First-principles data

PBEsol predicts that the (100) surface of orthorhombic VCo2NiSi5 [Imm2] (film 7.5 angstroms in thickness) has a workfunction of 4.80 eV.

r2SCAN predicts that the (110) surface of tetragonal HfIr5Al4 [P4/mmm] (film 8.4 angstroms in thickness) has a workfunction of 4.87 eV.

LDA predicts that the (010) surface of Ag2In [Pnma] (4.2 Å film) has a workfunction of 4.36 eV.

r²SCAN+rVV10 gives the (0001) surface of hexagonal AgAl [P63/m] (film 9.4 angstroms in thickness) a workfunction of 4.35 eV.

HISS predicts that the (010) surface of orthorhombic NiSn2 [Pnma] (film 6.0 angstroms in thickness) has a workfunction of 4.36 eV.

MVS gives the (110) surface of cubic MgRuNiAl [F-43m] (film 12.6 angstroms in thickness) a workfunction of 4.37 eV.

r2SCAN predicts that the (10-10) surface of rhombohedral MgAu4Zn2Al [R-3m] (film 5.2 angstroms in thickness) has a workfunction of 4.54 eV.

SCAN+rVV10 predicts that a (001) film of Mg2Pd2Ga3 (about 12 Å thick (on the ordered crystal's own axes)) has a workfunction of 4.20 eV.